{"compound": "amorphous multicomponent oxide with In, Ga and Zn cations in a mole ratio of 2:3:1", "system": "H atom (of a hydroxyl; nearest O at 0.977 and 2.20 Å; its O has Ga at 1.90 Å (which has 5 O), In at 2.22 Å (6 O), In at 2.54 Å (4 O)) at interstitial H (charge -1; as a hydroxyl; nearest metals Ga at 2.3 Å, In at 2.7 Å, In at 2.8 Å, In at 3.1 Å and Ga at 3.2 Å)", "method": "r2SCAN meta-GGA", "remark": "such values missed their lab check, which had only other elements; a learned potential made the glass; it may ionize in a larger cell; metals trap two of the electrons, and in HSE06 such forms are almost never as stable as charge +1", "nuclear quadrupole coupling constant C_Q of ²H [MHz]": 0.264, "EFG asymmetry parameter η": 0.07}
{"compound": "Ge-Si oxidation in GeH2(OH)-SiH3 (cluster model for SiGe) by peroxyethanoic acid with added HF, aqueous", "system": "3 additional explicit water molecules, 1 M preassociated etchant, stepwise oxidation", "method": "ωB97M-V/SMD//B3LYP-D4", "remark": "this method missed its lab check; ωB97M-V's barriers for Ge and SiGe are far above those from measured etch rates", "gas-phase electronic energy component of the Gibbs free energy of activation at 25 °C [kJ/mol]": 27.6, "continuum solvation term of the activation Gibbs energy ΔG‡ at 25 °C [kJ/mol]": -1.9, "ZPE contribution to ΔG‡ at 25 °C [kJ/mol]": 4.8, "thermal enthalpy term in the activation free energy at 25 °C [kJ/mol]": -2.9, "entropy term (-TΔS) of the free energy barrier at 25 °C [kJ/mol]": 58.9}
{"compound": "gas-phase oxidative-addition pathway from Ni(PF3)3 + CH4 to NiH(CH3)(PF3)3", "method": "PW6B95-D3(BJ) on a saddle from the learned potential OrbMol-v2", "remark": "not checked against measurements; DFT didn't confirm this saddle", "saddle-point electronic energy on the singlet PES relative to the reactant asymptote [kJ/mol]": 128.5}
{"compound": "amorphous multicomponent oxide with In, Ga and Zn cations in a mole ratio of 3:2:1", "system": "O atom (bonded to 2 In and 2 Ga; 3.32 Å from the defect) at an O vacancy holding one H (charge +1; as H on metal; the missing O was bonded to 1 In, 1 Ga and 1 Zn; nearest metals Ga at 1.8 Å, In at 2.1 Å, Zn at 2.3 Å, Ga at 3.1 Å and In at 3.7 Å)", "method": "r2SCAN meta-GGA", "remark": "such values missed their lab check; a learned potential made the glass", "¹⁷O quadrupolar coupling constant C_Q [MHz]": 3.11, "EFG asymmetry parameter η": 0.81}
{"compound": "θ-alumina", "system": "H interstitial paired with a H interstitial, charge +1, spin 1/2, about C1 symmetry, nucleus: O with 4 Al at 1.82 to 2.00 Å, 2.25 Å from the atom with the most spin", "method": "r2SCAN on HSE06 geometries", "remark": "this charge is never the stable one; in a test radical the isotropic part was over 25% off the all-electron value", "isotropic ¹⁷O hyperfine constant A_iso [MHz]": -24.4, "anisotropic ¹⁷O hyperfine coupling constant b (A∥ = a + 2b) [MHz]": -5.35}
{"compound": "reaction TaCpN* → Ta(Cp)* + N* on N-terminated ε-TaN(10-11)", "method": "harmonic transition-state theory on rev-vdW-DF2", "remark": "this method missed its lab check on barriers; the saddle has no imaginary mode on a rigid slab", "log10 of the forward rate constant in s⁻¹ at 200 °C": 1.7, "log10 of the forward rate constant in s⁻¹ at 300 °C": 3.6, "log10 of the forward rate constant in s⁻¹ at 400 °C": 5.0, "log10 of the reverse rate coefficient in s⁻¹ per surface site at 300 °C, for unit coverages of the reacting species": 9.6}
{"compound": "low-density amorphous structure of InGaZnO4 at 5.24 grams per cubic centimetre", "system": "O atom (bonded to 1 In, 1 Ga and 1 Zn; 3.22 Å from the defect) at an O vacancy with one H 2.6 Å away (charge -1; as H on metal; the missing O was bonded to 2 In and 2 Zn; the metals nearest to the vacant site are In at 1.6 Å, In at 2.0 Å, Zn at 2.2 Å, Zn at 2.3 Å and Ga at 3.4 Å)", "method": "HSE06 on r2SCAN geometries", "remark": "such values missed their lab check; a learned potential made the glass; metals trap two of the electrons, and in HSE06 such forms are almost never as stable as charge +1", "¹⁷O quadrupolar coupling constant C_Q [MHz]": 5.09}
{"compound": "quartz (silica)", "space_group": "P3221, trigonal", "system": "Cu interstitial paired with a Ga-on-Si substitution, charge +1, spin 1/2, about C1 symmetry, nucleus: O with 1 Si at 1.64 Å, 1 Cu at 1.85 Å and 1 Ga at 1.91 Å, 1.85 Å from the atom with the most spin", "method": "r2SCAN on HSE06 geometries", "remark": "in a test radical the isotropic part was over 25% off the all-electron value", "isotropic ¹⁷O hyperfine constant A_iso [MHz]": -34.8, "anisotropic ¹⁷O hyperfine coupling constant b (A∥ = a + 2b) [MHz]": -17.2}
{"compound": "thermal ALD of TiSi2 on Si-terminated C49-TiSi2(021) (axes a < c < b) from TiF4, then SiHCl3, then H2", "system": "doses: 10 Pa for 2 s then 100 Pa for 10 s then 100 Pa for 10 s, with 5 s purges", "method": "a mean-field microkinetic model on RPBE//rev-vdW-DF2 (worse than guessing on published processes)", "remark": "this model missed its lab check; some by-products' volatility is assumed; no growth of TiSi2; that may be false, as this functional puts deposition too far uphill", "net Si atom uptake per ALD cycle at 400 °C [atoms/nm²]": 0.00, "net Ti atom uptake per ALD cycle at 400 °C [atoms/nm²]": 0.00}
{"compound": "ordered ZnSe0.25S0.75", "space_group": "P-43m, cubic", "system": "Si interstitial, ordered alloy", "method": "DD-RSH-CAM", "remark": "the guest may have taken a host atom's site", "closest silicon–sulfur distance, charge state +4 [Å]": 2.13, "closest silicon–sulfur distance, charge state -2 [Å]": 2.17}
{"compound": "the reaction Al(C2H5)3* → Al(C2H5)2* + C2H5* on Al-terminated θ-CuAl2(001) precovered with 3.3 (Cp) per nm²", "system": "1.83 nm² cell", "method": "rev-vdW-DF2", "remark": "this method missed its lab check on clean surfaces' barriers; the surface itself rearranges; the layer rearranges into a higher form than its reference, and a lower one may exist; the search may have missed a lower arrangement of the layer; the barrier may be far too high, as the top wasn't joined to the reactant; getting through the layer probably has a higher barrier; no saddle, as the path falls straight to the products", "forward barrier on the proposed reaction coordinate, measured from the adsorbed reactant [eV]": 1.63, "apparent activation energy along the proposed path, relative to the reactant in the gas phase [eV]": 0.62}
{"compound": "dititanium nitride", "space_group": "P42/mnm, tetragonal", "system": "Y-on-Ti substitution, element-rich limits at μ_i = μ_i(pure element) or where a vacancy formation energy reaches zero, other compounds neglected", "method": "PBEsol on r2SCAN geometries", "remark": "not checked against measurements", "solution energy of Y under Ti-rich conditions, relative to bulk Y [eV]": 1.99, "solution energy of Y under N-rich conditions, relative to bulk Y [eV]": -0.22}
{"compound": "AbA-BcB-AbA-BcB-CaC-BcB-stacked 6L MoS2", "system": "stacking listed bottom to top, anions in uppercase", "method": "r2SCAN+rVV10", "lattice constant (fixed at the monolayer value) [Å]": 3.171, "potential step ΔV (upper minus lower vacuum) [mV]": -56.5, "out-of-plane 2D polarisation (positive upwards) [pC/m]": -0.500}
{"compound": "reaction Al(N(CH3)2)(iPr-amd)* → Al(N(CH3)2)* + iPr-amd* on Al/Cu-terminated η2-CuAl(001) (axes b < c < a)", "system": "iPr-amd: N,N'-diisopropylacetamidinate", "method": "optB88-vdW//rev-vdW-DF2", "remark": "the same calculation in rev-vdW-DF2 missed its lab check; the barrier may be too low, as DFT didn't follow the whole path; DFT didn't follow the whole path", "activation energy from the adsorbed reactant [eV]": 0.92}
{"compound": "Al_i in amorphous TiB2", "system": "initial guess: largest voids, structure relaxed, mean across sites", "method": "r2SCAN meta-GGA", "remark": "this method missed its lab check; a learned potential made the glass; the glass settled further at some sites; an estimate, as the glass settled further at some sites; other atoms move most in some hops; single hops understate the barrier to diffusion", "solution energy at the transition state of the lowest-barrier hop (bulk Al reference) [eV]": 2.36}
{"compound": "SiCl2F2* → SiClF2* + Cl* elementary reaction on Si-terminated ZrSi2 ((021) facet, axes c < a < b)", "method": "rev-vdW-DF2", "remark": "this method missed its lab check; DFT didn't follow the whole path", "activation energy from the adsorbed reactant [eV]": 0.31, "E_TS − E(gas-phase reactant) [eV]": 0.01}
{"compound": "gas-phase reaction GeCl2F2 + HF → GeClF3 + HCl", "method": "ωB97M-V//ωB97X-D3(BJ)", "298 K reaction enthalpy [kJ/mol]": 4.7, "Gibbs free energy change for the reaction at 100 °C and 1 bar [kJ/mol]": 5.2, "Gibbs free energy change for the reaction at 200 °C and 1 bar [kJ/mol]": 5.4, "Gibbs free energy change for the reaction at 300 °C and 1 bar [kJ/mol]": 5.5, "Gibbs free energy change for the reaction at 400 °C and 1 bar [kJ/mol]": 5.7}
{"compound": "hexagonal lanthanum oxide", "space_group": "P-3m1, trigonal", "system": "Zr-on-La substitution paired with a F-on-O substitution, charge +1, spin 1/2, on the O site with 6 La at a mean 2.73 Å, about C1 symmetry, nucleus: Zr with 5 O at 2.06 to 2.16 Å, part of the defect and with the most spin", "method": "DD-PBE0 on HSE06 geometries", "net spin within the atom's Voronoi cell [electrons]": 0.312}
{"compound": "ordered Hf0.5Zr0.5O2", "space_group": "P-1, triclinic", "system": "Rh-on-Hf substitution, ordered alloy", "method": "r2SCAN meta-GGA", "remark": "the spin is unsure", "number of unpaired electrons (q = +2)": 3, "number of unpaired electrons (q = +1)": 2, "number of unpaired electrons (q = 0)": 1, "number of unpaired electrons (q = -1)": 0.0, "number of unpaired electrons (q = -3)": 0.0, "number of unpaired electrons (q = -5)": 0.0}
{"compound": "SiGe oxide etching by HF2⁻(aq) (cluster Ge(OH)3-OSiH3, Ge-O bond broken)", "system": "plus 4 explicit H2O, etchant conc. 1 M, proceeding associatively", "method": "PBE0-D3(BJ)/SMD//B3LYP-D4", "remark": "this method missed its lab check", "reactant-complex free energy at 25 °C, referenced to the free reactants [kJ/mol]": 2.4, "G_rel of the 1st TS (forming Ge–F bond, 25 °C, zero at separated reactants) [kJ/mol]": 28.5, "Gibbs free energy of the intermediate (adduct) relative to the separated reactants at 25 °C [kJ/mol]": 10.5, "relative Gibbs energy of TS2 (Ge-O cleavage and H transfer, 25 °C, separated reactants = 0) [kJ/mol]": 42.2, "ΔG_PC relative to isolated reactants (T = 25 °C) [kJ/mol]": -4.5}
{"compound": "baddeleyite (zirconia)", "system": "Ag-on-Zr substitution, charge +2, spin 1/2, about C1 symmetry, nucleus: Zr with 7 O at 2.03 to 2.28 Å, 2.17 Å from the atom with the most spin", "method": "HSE06 hybrid DFT", "remark": "a lower, rearranged state exists; the isotropic part is numerically unsure by about 3 MHz; the isotropic part lacks core polarization", "smallest-magnitude principal value of the ⁹¹Zr hyperfine tensor [MHz]": 11.0, "zirconium-91 principal hyperfine coupling (intermediate in magnitude) [MHz]": 12.1, "largest-magnitude principal value of the ⁹¹Zr hyperfine tensor [MHz]": 12.6}
{"compound": "SiO2 on a 4H-SiC(1-100) substrate", "system": "C atom (bonded to 4 Si at 1.85 to 2.14 Å; 3.0 Å from the defect's centre; 3.8 Å into the 4H-SiC from the interface) at a C vacancy (charge -2; 5.6 Å into the 4H-SiC from the interface) in a stack", "method": "r2SCAN ΔSCF on HSE06 geometries", "remark": "atoms' shifts narrowly missed their lab check; one small model of the interface", "C 1s core-level shift relative to the mean binding energy inside defect-free 4H-SiC [eV]": -1.38}
{"compound": "(001)-oriented polar orthorhombic Hf0.5Zr0.5O2 (space group Pca2_1) between short-circuited titanium-terminated TiN(111) electrodes", "system": "8 cation planes thick, ordered alloy, rock-salt TiN strained to fit the film, abrupt single-domain model, polarization counted from cubic fluorite, with Al in place of the metal of the electrode's first plane at its top interface", "method": "TASK on r2SCAN+rVV10 geometries", "remark": "not checked against measurements; electrons in the film probably pin an interface's barrier", "Δ[(φ_n,top + φ_n,bottom)/2] between polarization states (up − down) [eV]": 0.01}
{"compound": "the gas-phase ligand exchange Ru(acac)2(CO)2 + SiH(CH3)3 → RuH(acac)(CO)2 + Si(CH3)3(OC(CH3)(CHC(CH3)(O)))", "system": "acac: acetylacetonate", "method": "transition-state theory with Eckart tunneling on PBE0-D3(BJ)//ωB97X-D3(BJ)", "remark": "not checked against measurements; part of the path wasn't followed, so the barrier may be higher", "log10 k at 100 °C (high-pressure limit, k in cm³ molecule⁻¹ s⁻¹)": -26.0, "log10 k at 200 °C (high-pressure limit, k in cm³ molecule⁻¹ s⁻¹)": -23.8, "log10 k at 300 °C (high-pressure limit, k in cm³ molecule⁻¹ s⁻¹)": -22.4, "log10 k at 400 °C (high-pressure limit, k in cm³ molecule⁻¹ s⁻¹)": -21.3}
{"compound": "MoI4* + H* → MoI3* + HI* step on Si-terminated MoSi2(112) (tetragonal phase) at 7.3 nm⁻² H precoverage", "system": "1.24 nm² of surface per periodic cell", "method": "RPBE//rev-vdW-DF2", "remark": "the surface itself rearranges; the layer rearranges into a higher form than its reference, and a lower one may exist; the clean surface was searched harder than the layer; only an estimate, as no saddle converged", "difference in gas-referenced transition-state energy between the covered and clean surfaces (covered − clean) [eV]": 2.10}
{"compound": "niobium carbide", "space_group": "Fm-3m, cubic", "system": "vacancy-mediated Si diffusion, substitutional on the C site, paired with V_C", "method": "RPBE on r2SCAN geometries", "remark": "the same calculation in r2SCAN missed its lab check; the ideal crystal is unstable in this method", "diffusion activation energy at constant vacancy concentration [eV]": 2.28}
{"compound": "Zn2SnO4 (P4122) with 12.5% Ta substitution for Sn (1.5×10²¹ cm⁻³)", "system": "regularly spaced neutral dopants, constrained to the pristine r2SCAN cell, no SO coupling", "method": "r2SCAN meta-GGA", "remark": "not checked against measurements", "avg. energy of the Ta d level in the CB (vs. VBM) [eV]": 4.30, "lower edge of the Ta d level in the conduction band relative to the VBM [eV]": 3.86, "upper edge of the tantalum d resonance in the conduction band with respect to the valence-band maximum [eV]": 4.79, "degree of filling of the Ta d-derived band lying in the conduction band [%]": 0.0, "Ta-projected weight of the Ta d resonance in the conduction band [%]": 61}
{"compound": "polar orthorhombic (Pca21) ZrO2 with Mg on 6.25% of the cation sites and Nb on 12.5% of the cation sites", "system": "σ = 0, one Zr26Nb4Mg2O64 SQS supercell, coherent polarization reversal with polar/spacer layer exchange", "method": "r2SCAN+rVV10", "remark": "not checked against measurements; the band's highest image may be no saddle; another path to the same state is lower", "ΔE_sw (switching barrier) [meV per formula unit]": 71.9}
{"compound": "C", "space_group": "Fd-3m", "system": "Si on C's site next to a vacancy of C, net spin 1 μB at charge -1 and 0 μB at charge -2", "method": "HISS", "remark": "such values missed their lab check", "Franck–Condon relaxation energy in charge state -1 after a vertical transition from charge state -2 [eV]": 0.12, "Huang–Rhys factor in charge state -1, starting from the geometry of charge state -2": 2.2, "effective phonon energy ħΩ in charge state -1, along the -1/-2 configuration coordinate [meV]": 53, "Franck–Condon relaxation energy in charge state -2 after a vertical transition from charge state -1 [eV]": 0.34, "Huang–Rhys factor in charge state -2, starting from the geometry of charge state -1": 4.0, "effective phonon energy ħΩ in charge state -2, along the -1/-2 configuration coordinate [meV]": 84}
{"compound": "wurtzite gallium nitride", "space_group": "P63mc, hexagonal", "system": "H interstitial paired with a P-on-N substitution, total magnetization (μB): 1 for q = 0, 0 for q = -1, metastable minimum for q = -1", "method": "HSE06 hybrid DFT", "remark": "one charge is never the lowest (negative U)", "(0/1-) CTL above the VBM [eV]": 2.38, "(0/1-) CTL below the CBM [eV]": 0.83}
{"compound": "a-InGaO (In:Ga = 2:1)", "system": "In atom (bonded to 6 O; 2.71 Å from the defect) at interstitial H (charge -1; as a hydroxyl; nearest metals In at 2.5 Å, In at 2.7 Å, In at 2.7 Å, In at 2.7 Å and In at 2.8 Å)", "method": "r2SCAN meta-GGA", "remark": "such values missed their lab check, which had only other elements; a learned potential made the glass; metals trap two of the electrons, and in HSE06 such forms are almost never as stable as charge +1; includes a lasting rearrangement of the glass", "¹¹⁵In quadrupolar coupling constant C_Q [MHz]": -176, "EFG asymmetry parameter η": 0.24}
{"compound": "surface dissociation step C2H6(ad) → 2 CH3(ad) on iridium(100)", "method": "harmonic transition-state theory on RPBE//rev-vdW-DF2", "remark": "only an estimate, as no saddle converged; the reactant is unbound in this method, so this means little", "log10 of the forward rate constant in s⁻¹ at 200 °C": -5.9, "log10 of the forward rate constant in s⁻¹ at 300 °C": -2.8, "log10 of the forward rate constant in s⁻¹ at 400 °C": -0.6}